Within r²SCAN+rVV10, thallium thorium plutonium telluride (Tl3Th2PuTe6) (C2/m) is found to have a DOS at E_F with SOC of 0.59 per eV per atom.
Within r2SCAN meta-GGA, CaPdAuGa2 intermetallic (P4/nmm) is found to have a DOS at E_F with SOC of 0.39 per eV per atom.
Within r2SCAN meta-GGA, In2MoTeO8 (Cmmm) is found to have a DOS at E_F with SOC of 0.04 per eV per atom.
Ti2TaRh5 intermetallic (Pbam) was studied in r2SCAN meta-GGA, where its DOS at E_F with SOC equals 0.33 per eV per atom and its E_coh with spin-orbit coupling equals 6.13 eV/atom.
Hf4MnIr3 intermetallic (I4/mmm) was studied in r2SCAN meta-GGA, where its DOS at E_F with SOC equals 0.48 per eV per atom and its E_coh with spin-orbit coupling equals 6.60 eV/atom.
Within r2SCAN meta-GGA, Au2RhIn intermetallic (P4/mmm) is found to have a DOS at E_F with SOC of 0.23 per eV per atom.
cesium sodium osmium oxide (Cs2NaOs3O12) (R-3m) was studied in r2SCAN meta-GGA, where its DOS at E_F with SOC equals 0.14 per eV per atom.
Within r2SCAN meta-GGA, PrMn6Sn6 intermetallic (Immm) (remark: 4f levels left out) is found to have a DOS at E_F with SOC of 0.61 per eV per atom.
Zr3Ir2PdIn2Al (Amm2) was studied in r2SCAN meta-GGA, where its DOS at E_F with SOC equals 0.28 per eV per atom.
Within r2SCAN meta-GGA, Pd13Au3 intermetallic (Amm2) is found to have a DOS at E_F with SOC of 1.41 per eV per atom.
Ba4Sr3Au intermetallic (P4/mmm) was studied in r2SCAN meta-GGA, where its DOS at E_F with SOC equals 0.81 per eV per atom.
Within r2SCAN meta-GGA, Ba2PtAu6Bi intermetallic (C2/m) is found to have a DOS at E_F with SOC of 0.37 per eV per atom.
Within r2SCAN meta-GGA, MgPd14Sb (P4/mmm) is found to have a DOS at E_F with SOC of 1.03 per eV per atom.
Pd2Ag6Au intermetallic (P42/mnm) was studied in r2SCAN meta-GGA, where its DOS at E_F with SOC equals 0.33 per eV per atom.
Ca6PtZn5 intermetallic (Cmmm) was studied in r2SCAN meta-GGA, where its DOS at E_F with SOC equals 0.62 per eV per atom and its E_coh with spin-orbit coupling equals 2.42 eV/atom.
Within r2SCAN meta-GGA, VW14Mo intermetallic (Cmmm) is found to have a DOS at E_F with SOC of 0.35 per eV per atom.
Ti2Pd3Au4 intermetallic (C2/m) was studied in r2SCAN meta-GGA, where its DOS at E_F with SOC equals 0.40 per eV per atom.
Within r2SCAN meta-GGA, Ta3VMo2 intermetallic (P4/mmm) is found to have a DOS at E_F with SOC of 0.83 per eV per atom.
SrCa2Au3 intermetallic (Cmmm) was studied in r2SCAN meta-GGA, where its DOS at E_F with SOC equals 0.62 per eV per atom.
Within r2SCAN meta-GGA, Ca2LaPt9 intermetallic (R-3m) is found to have a DOS at E_F with SOC of 0.59 per eV per atom and an E_coh with spin-orbit coupling of 5.43 eV/atom.
Within r2SCAN meta-GGA, Sc5Bi (Cmmm) is found to have a DOS at E_F with SOC of 0.87 per eV per atom.
Within r2SCAN meta-GGA, In8Sn intermetallic (I4/mmm) is found to have a DOS at E_F with SOC of 0.37 per eV per atom.
ScRh6Ir intermetallic (P4/mmm) was studied in r2SCAN meta-GGA, where its DOS at E_F with SOC equals 1.02 per eV per atom and its E_coh with spin-orbit coupling equals 5.55 eV/atom.
Sc2Rh5Sn (Pbam) was studied in r2SCAN meta-GGA, where its DOS at E_F with SOC equals 0.70 per eV per atom.